Simulation summary

With r2SCAN+rVV10//rev-vdW-DF2, we obtain for the decomposition of surface-bound Mo(CH2CHCHCH2)3 to surface-bound Mo(CH2CHCHCH2)2(CH2CHCCH2) and H on Mo(110) with 9.1 coadsorbed CO per nm² (periodic surface cell of 1.75 square nanometres) (remark: the same calculation in rev-vdW-DF2 missed its lab check on clean surfaces' barriers; it binds differently on the clean surface) a transition-state energy relative to that on the clean surface, both referenced to the gas phase of 6.10 eV.
Calculations on the reaction CH3OH* → CH3* + OH* on Ru(10-15) precovered with 1.2 dmbd per nm² (1.69 nm² cell, dmbd: 2,3-dimethylbutadiene) with RPBE//rev-vdW-DF2 (remark: the clean surface was searched harder than the layer; the clean surface's cell may differ in width) yield a transition-state energy relative to that on the clean surface, both referenced to the gas phase of 0.26 eV.
With r2SCAN+rVV10//rev-vdW-DF2, we obtain for the reaction (CH3)2NNH2* → N(CH3)2* + NH2* on Ir(111) precovered with 1.9 (MeCp) per nm² (periodic surface cell of 1.61 square nanometres) (remark: the same calculation in rev-vdW-DF2 missed its lab check on clean surfaces' barriers; the clean surface's cell may differ in width) a transition-state energy relative to that on the clean surface, both referenced to the gas phase of 0.60 eV.
With optB88-vdW//rev-vdW-DF2, we obtain for the reaction Ni(CH2CHCH2)(Cp)* → Ni(CH2CHCH2)* + (Cp)* on Ni/Si-terminated NiSi(111) precovered with 5.2 Cl per nm² (periodic surface cell of 1.16 square nanometres) (remark: the same calculation in rev-vdW-DF2 missed its lab check on clean surfaces' barriers; the saddle has no imaginary mode on a rigid slab; the layer rearranges into a higher form than its reference, and a lower one may exist; the search may have missed a lower arrangement of the layer; the clean surface was searched harder than the layer; DFT didn't follow the whole path; it binds differently on the clean surface; the clean surface's value is doubtful) a transition-state energy relative to that on the clean surface, both referenced to the gas phase of 1.52 eV.
Calculations on the elementary step CO2* → CO* + O* on the O-precovered (17.0 per nm²) Si-terminated Mo3Si(110) surface (periodic surface cell of 1.35 square nanometres) with optB88-vdW//rev-vdW-DF2 (remark: the same calculation in rev-vdW-DF2 missed its lab check on clean surfaces' barriers; the layer has a lower arrangement that the search missed; the surface itself rearranges; counts from the reactant's rearranged layer; the top may be too high, as its layer is in a higher form than the reactant's; the search may have missed a lower arrangement of the layer; may include a further rebuilding of the surface; it binds differently on the clean surface) yield a transition-state energy relative to that on the clean surface, both referenced to the gas phase of 1.41 eV.
Calculations on the reaction Rh(acac)(cod)* → Rh(cyclo[CCH2CH2CHCHCH2CH2CH])(acac)* + H* on Rh(211) precovered with 1.1 acac per nm² (1.78 nm² cell, acac: acetylacetonate, cod: 1,5-cyclooctadiene) with optB88-vdW//rev-vdW-DF2 (remark: the same calculation in rev-vdW-DF2 missed its lab check on clean surfaces' barriers; the clean surface was searched harder than the layer) yield a transition-state energy relative to that on the clean surface, both referenced to the gas phase of -0.07 eV.